First-principles data

Q: What does rev-vdW-DF2 give for CH3OH* decomposition to CH3O* and H* on the (111) face of rhodium carrying 1.3 acetylacetonate groups per square nanometer (1.57 nm² cell, acac: acetylacetonate) (remark: this method missed its lab check on clean surfaces' barriers)?
A: The activation barrier from the adsorbed reactant is 0.92 eV and the reverse activation barrier from the separately adsorbed products is 0.95 eV.